Simulation summary

formula & space group & case & theory & remark & result \\
\hline
A15 Nb$_3$Sn & - & biaxially strained by +3% in the (001) plane & MACE-MPA-0 (machine-learned potential) & - & E(ε) − E(0) 27.17 meV/atom; mean in-plane stress σ$_∥$ (positive = tensile) 7.633 GPa \\
PbB2Te4 & I422 & - & PBEsol & - & orientationally averaged effective hole mass (harmonic average) 0.304 mₑ; polycrystalline shear modulus in the Voigt-Reuss-Hill approximation 21.00 GPa; VRH Young's modulus 53.23 GPa; second-order elastic constant C$_{11}$ 55.26 GPa; second-order elastic constant C$_{12}$ 27.85 GPa \\
ordered Mg$_{0.5}$Cd$_{0.5}$Te$_{0.25}$Se$_{0.75}$ & Pm & - & PET-OMAD-S (machine-learned potential) & - & polycrystalline transverse sound velocity 1.654 km/s; Debye temperature Θ$_D$ from the average sound velocity 181.4 K \\
V5Co & Cmmm & +0.75% biaxial strain in the (001) plane & r²SCAN & - & electronic DOS in a window of about ±0.2 eV centered on the Fermi energy 0.879 states/eV per atom; E(ε) − E(0) 0.935 meV/atom; mean in-plane stress σ$_∥$ (positive = tensile) 1.703 GPa \\
Fe$_2$Te$_3$O$_{12}$ & P2$_1$/c & - & HISS & not the ground state & volume 15 Å3/atom \\
HfTiAsSb & P63mc & - & PET-MAD-S 1.6 (machine-learned potential) & - & polycrystalline shear modulus in the Voigt-Reuss-Hill approximation 53.46 GPa; VRH Young's modulus 135.4 GPa; second-order elastic constant C$_{11}$ 139.9 GPa; second-order elastic constant C$_{12}$ 54.19 GPa; second-order elastic constant C$_{13}$ 86.29 GPa; second-order elastic constant C$_{33}$ 148.0 GPa \\
SrZnOTe & P63mc & - & r²SCAN & - & orientationally averaged effective hole mass (harmonic average) 0.344 mₑ \\
Mn2FeNi2CoAl2 & P-4m2 & on the lattice of Mn2FeIr2CoAl2 & TM & - & electronic DOS in a window of about ±0.2 eV centered on the Fermi energy 0.446 states/eV per atom; spin polarization ratio near the Fermi energy 96.12 %; maximum site-projected spin moment 3.098 μB \\
Hf$_3$PO & Cmcm & keeping the Hf$_3$PN lattice & SevenNet-l3i5 (machine-learned potential) & - & polycrystalline shear modulus in the Voigt-Reuss-Hill approximation 64.48 GPa; VRH Young's modulus 172.0 GPa; ν$_H$ 0.334; isotropic aggregate V$_P$ 4.542 km/s; polycrystalline transverse sound velocity 2.268 km/s; Debye temperature Θ$_D$ from the average sound velocity 304.3 K \\
Cr$_4$Zn$_2$CS & P$\bar{3}$m1 & - & LDA & not the ground state & electronic DOS in a window of about ±0.2 eV centered on the Fermi energy 1.024 states/eV per atom; spin polarization ratio near the Fermi energy 14.23 %; maximum site-projected spin moment 0.553 μB \\
Cd$_6$S$_5$Se & P31m & - & r²SCAN & - & orientationally averaged effective hole mass (harmonic average) 0.392 mₑ \\
Ge$_2$SnSSe$_5$ & Cm & - & SCAN+rVV10 & doubtful & orientationally averaged effective hole mass (harmonic average) 0.404 mₑ \\